DFT results

clean α-Al2O3(0001) slab, Se atom (bonded to 2 H, and to Al of the surface) of intact adsorbed H2Se, coverage 0.73 per nm²; HSE06 ΔSCF on r²SCAN+rVV10 geometries (remark: its lab check passed, but had no case like this; its calibration, in a metal, may not carry over; at best metastable, as a reacted form is lower); core-level Se 3d5/2 binding energy (from the vacuum level of the adsorbate-free surface, calibrated to one measured line): 62.11 eV